Computed values

Within rev-vdW-DF2, a bilayer of α-In2Se3-type In2S3 (fourfold side down) on α-In2Se3-type In2S3 (fourfold side up) in AcBbA AbBcA stacking (in-plane lattice strained -4% along both axes, site letters run upward, cations lowercase and anions uppercase) (remark: not checked against measurements; a layer's own planes slip at some shifts, so it may keep its form only by symmetry) is found to have a total energy with respect to the AcBbA BcCaB configuration of 72.06 meV per unit cell and a vdW gap d_vdW (atomic plane to atomic plane) of 3.665 Å.